DFT results

NaTiSe2 (sodium titanium selenide) [R-3m]; r2SCAN; mean Bader basin volume (Na) 9.2 Å³; mean Bader basin volume (Ti) 10.6 Å³; mean Bader basin volume (Se) 32.5 Å³
intermetallic Hf5MoRu4 [P4/mmm]; r2SCAN; electrons per atom (filled shells, Hf 5d) 2.9; band centre from the Fermi level (filled shells, Hf 5d) -2.58 eV; electrons per atom (filled shells, Mo 4d) 5.4; band centre from the Fermi level (filled shells, Mo 4d) -1.58 eV; electrons per atom (filled shells, Ru 4d) 7.4; band centre from the Fermi level (filled shells, Ru 4d) -2.61 eV
YScIr [C2/m]; r2SCAN; states at Fermi level with spin-orbit coupling 0.88 per eV per atom; cohesive energy with spin-orbit coupling 5.59 eV/atom
intermetallic Sr3Pt2Sn3 [Cmcm]; r2SCAN; volume 27.3 Å³/atom